Simulation summary

r2SCAN+rVV10 predicts that the nonpolar orthorhombic Pbcn polymorph of HfO$_{2}$ at an In cation fraction of 6.25% and a compensating O-vacancy site fraction of 1.56% (in-plane cell vectors of the polar phase's (001) plane scaled by 0% biaxial strain, own orientation of lowest energy, one special quasi-random Hf$_{30}$In$_{2}$O$_{63}$ cell) has a Bader charge of In (average) of 1.99 e, a Bader charge of Hf (average) of 2.74 e and a Bader charge of O (average) of -1.37 e.